First-principles data

| crystal | system | functional | remark | mean electrostatic potential at layer 2's atoms minus layer 1's (from the bottom) [mV] | mean electrostatic potential at layer 3's atoms minus layer 2's (from the bottom) [mV] | mean electrostatic potential at layer 4's atoms minus layer 3's (from the bottom) [mV] | mean electrostatic potential at layer 5's atoms minus layer 4's (from the bottom) [mV] |
|---|---|---|---|---|---|---|---|
| 5-layer stack of WSe2 in AbA BcB CaC AcA BaB stacking | stacking order: bottom → top, anions: uppercase | rev-vdW-DF2 with spin-orbit coupling | not checked against measurements | -42.3 | -52.2 | -0.1 | 41.6 |